Simulation summary

wurtzite zinc(II) oxide, nearest-neighbor F_O–Ag_Zn pair, charge +1, spin 1/2, about Cs symmetry, nucleus: Zn with 4 O at 1.95 to 1.99 Å, 3.06 Å from the atom with the most spin, mean of 2 alike by DD-PBE0 on HSE06 geometries (remark: the isotropic part lacks core polarization) -> isotropic ⁶⁷Zn hyperfine coupling a -5.92 MHz, axial ⁶⁷Zn hyperfine coupling b (A∥ = a + 2b) 0.87 MHz